Computed values

1. GaMnPd2 (Fm-3m, no. 225): rVV10 volume per atom 15 Å³ per atom
2. Cd5HgS3TeSe2 (Cm), -2.4% biaxial strain in the (001) plane: SevenNet-0 (machine-learned potential) volume per atom 29 Å³ per atom
3. AlLa4Zn2 (R-3m, no. 166): HSE volume per atom 30 Å³ per atom
4. Ge4HfNi4Zr2 (Immm, no. 71): r²SCAN volume per atom 15 Å³ per atom